Q: What does r²SCAN+rVV10 give for Cs3Sr2CaBr9 (P-3m1)?
A: The energy separation ΔE to the next valence band is 0.00 eV.

Q: What does DFT-r2SCAN give for Na2AsH (I4mm, no. 107)?
A: The energy separation ΔE to the next valence band is 0.00 eV.

Q: What does DFT-r2SCAN give for MgSnP2O7 (P-1, no. 2)?
A: The energy separation ΔE to the next valence band is 0.32 eV.

Q: What does DFT-r2SCAN give for CaVF7 (P2_1/m, no. 11)?
A: The energy separation ΔE to the next valence band is 0.00 eV.

Q: What does r²SCAN+rVV10 give for C10H16N2S2 (C2/c, no. 15)?
A: The energy separation ΔE to the next valence band is 0.00 eV.

Task: estimate the DFT-r2SCAN result for Nb2Ni3S8 (Pbam, no. 55).
Answer: energy separation ΔE to the next valence band 0.00 eV

Task: estimate the r²SCAN+rVV10 result for ordered Ba0.5Sr0.5AgP (P-3m1, no. 164).
Answer: energy separation ΔE to the next valence band 0.00 eV

Task: estimate the DFT-r2SCAN result for BiMg2InO6 (R3, no. 146).
Answer: energy separation ΔE to the next valence band 0.00 eV